Simulation summary

- wurtzite AlN (space group P63mc), vanadium (V, which isn't a vacancy) on Al's site, charge -1, spin 3/2, about C1 symmetry, nucleus: Al with 4 N at 1.83 to 1.91 Å, 3.11 Å from the atom with the most spin: HSE06 (remark: the isotropic part lacks core polarization) smallest-magnitude principal value of the ²⁷Al hyperfine tensor 5.06 MHz, ²⁷Al principal hyperfine constant Aii (middle in magnitude) 6.38 MHz, largest-magnitude principal value of the ²⁷Al hyperfine tensor 6.83 MHz